Calculated properties

[DFT-r2SCAN] Cd3Zn3Se5Te in No. 156, +1.6% (0001) biaxial strain, out-of-plane dimension fixed: mean electron effective mass = 0.10 electron masses
[MACE-MPA-0 (machine-learned potential)] PbBi2O6 in No. 162 (remark: without LO-TO splitting): highest zone-center phonon frequency = 557 cm⁻¹
[DFT-HSE06] ZrB in No. 62: density of states within about 0.2 eV of the Fermi level = 0.398 states/eV per atom, shear modulus (Hill average) = 162.1 GPa, Young's modulus (Hill average) = 378.8 GPa, Poisson's ratio (Hill average) = 0.168, longitudinal speed of sound in a polycrystal = 8.033 km/s, transverse speed of sound in a polycrystal = 5.073 km/s
[DFT-PBEsol] CrNi3 in Pmmm: volume = 10 Å³ per atom
[SevenNet-l3i5 (machine-learned potential)] Sr2Au3AlSi4 in No. 115 (remark: without LO-TO splitting): highest zone-center phonon frequency = 300 cm⁻¹
[DFT-HSE06] NpCr2Ge2 in No. 139: calculated band gap = 0.0 eV
[mBJ] PbZrO3 in No. 38: hole mass (harmonic mean over directions) = 0.711 m_e
[r2SCAN+D3(BJ)] As2SeOBr2 in Pm: formation energy = -0.6 eV per atom
[RPA@r2SCAN] V6MoFe in No. 200: formation energy = 0.0 eV per atom
[LDA (VWN)] TaMo2Si2C5 in P3m1: density of states within about 0.2 eV of the Fermi level = 0.576 states/eV per atom
[TM] UAl2 in Fd-3m, +2% uniaxial strain along [001]: net magnetic moment = 0.9 μB per atom
[AM05] SnSi4O9 in No. 5 (remark: doubtful): mean electron effective mass = 1.55 electron masses
[PET-OMat-S (machine-learned potential)] MnFePt2Ni4 in No. 115: formation energy = -0.2 eV per atom
[r2SCAN+SOC] FePd3B4 in Pmm2, spins up-up-down (remark: doubtful): energy relative to the parallel start = 0.864 meV per Fe atom
[LAK] VFe5S8 in Pm, at 10 GPa: calculated band gap = 0.0 eV
[DD-r2SCANH] Nb2O5 in No. 12 (remark: doubtful: a label or description may not fit the structure that was computed): calculated band gap = 5.1 eV [experiment: Nb2O5 (phase not stated): band gap = 3.4 eV (n-type)]
[rSCAN] SrRh6Sn3As in No. 187: calculated band gap = 0.0 eV
[DFT (LDA)] Cd3STe2 in No. 44, -3% (001) biaxial strain, out-of-plane dimension fixed: mean electron effective mass = 0.07 electron masses
[HISS] K5AgO2Se in No. 123 (remark: without LO-TO splitting): highest zone-center phonon frequency = 548 cm⁻¹
[RS-DDH] Nb2SbO7F in Cmmm, +3% biaxial strain in the (001) plane: calculated band gap = 2.8 eV
[DFT (LDA)] NbMo2S4Se2 in No. 156: density of states within about 0.2 eV of the Fermi level = 0.333 states/eV per atom
[DFT (LDA)] VFeAs2 in No. 26, parallel spin configuration: volume = 14 Å³ per atom
[TASK] C6H18Cl4P2Si in No. 14 (remark: doubtful): mean electron effective mass = 2.66 electron masses
[SCAN] vacancy-ordered double perovskite K2SnBr6 in No. 225: mean electron effective mass = 0.34 electron masses